Computed values

Crystal, Space group, Method, Result
C9H24Ga2N2, P2/c, r2SCAN+rVV10, mean Bader basin volume (N) 8.7 Å³; mean Bader basin volume (H) 6.8 Å³; mean Bader basin volume (Ga) 12.5 Å³; mean Bader basin volume (C) 10.9 Å³
MnCuGa, No. 189, r2SCAN, mean Bader basin volume (Mn) 12.2 Å³; mean Bader basin volume (Cu) 14.0 Å³; mean Bader basin volume (Ga) 15.1 Å³
KIF4, I4/mcm, r2SCAN, mean Bader basin volume (K) 19.5 Å³; mean Bader basin volume (I) 23.6 Å³; mean Bader basin volume (F) 16.9 Å³
Tl3SrZn2F9, No. 164, r2SCAN, mean Bader basin volume (Tl) 27.2 Å³; mean Bader basin volume (Sr) 16.2 Å³; mean Bader basin volume (Zn) 8.5 Å³; mean Bader basin volume (F) 14.0 Å³